At the TASK on r2SCAN geometries level, β-Ga2O3 (C2/m) with substitutional Sc_Ga at a concentration of 1.6×10²¹ cm⁻³ (4.17% of Ga sites) (neutral impurity under periodic boundary conditions, site surrounded by 6 O, site-symmetry group m (C_s), cell held at the undoped r2SCAN lattice, without spin-orbit coupling) (remark: not checked against measurements) shows a band velocity relative to the undoped band's (corrected for the array's band folding, conduction band, at the level that one electron per dopant would reach) of 0.99, a spectral weight kept by the unfolded band (conduction band, at the level that one electron per dopant would reach) of 96 %, a share of the band on Sc (conduction band, at the level that one electron per dopant would reach) of 0.6 % and a share of the band on the replaced atom before doping (conduction band, at the level that one electron per dopant would reach) of 2.1 %.

According to r2SCAN+rVV10//rev-vdW-DF2, the reaction AlH(CH3)2* + TaBr5* → AlH(CH3)2Br* + TaBr4* on the Al-terminated Al3Ta(110) surface (remark: the same calculation in rev-vdW-DF2 missed its lab check; further bonds break past the saddle) has an activation barrier from the separately adsorbed reactants of 0.29 eV.